First-principles data

H12Si108 model of a-Si:H with 10% H, reaction Si-Si + H2S → Si-SH + H-Si of one molecule with one Si-Si bond, single site chosen for low TS energy: bond length 2.39 Å, attacked Si bound to 4 Si, leaving Si bound to 4 Si at 94°, 120° and 124° to the reacting bond by transition-state theory on r2SCAN+rVV10 (remark: not checked against measurements; a learned potential made the glass; other bonds change too; some cells of the glass have a lower form; may be several orders of magnitude too high; no tunnelling or back reaction) -> lg r at 25 °C (reaction frequency r per bond in s⁻¹, gas uptake equilibrated at 1 bar) -7.7